Computed values

Na2Cu2MgTe3 (P63mc) by r²SCAN → volume 26.0 Å³ per atom